Computed values

With HSE06+D3, we obtain for CdGe2O2N2 (space group R-3m) a calculated direct band gap of 3.34 eV, a theoretical density of 6.43 g/cm3 and an E_compound − E_competing phases of 98 meV atom⁻¹.